First-principles data

r2SCAN+rVV10 predicts that a surface N atom (bonded to 2 Si, and to Si of the adsorbate; 0.2 Å below the adsorbate-free surface's top heavy atom) beside reacted SiMe3(NHSiMe3) (split into C5H16NSi2 (on N and Si) and CH3 (on Si)) on beta-Si₃N₄ (0001) (clean surface) (adsorbed at a surface density of 0.67 × 10¹⁴ per cm²) (remark: the surface is metastable, as it has a lower form; other products may be lower) has a distance from N to its nearest bonded Si neighbour of 1.74 Å, a maximum N–Si bond length of 1.77 Å and a substrate–adsorbate bond distance d(N–Si) of 1.75 Å.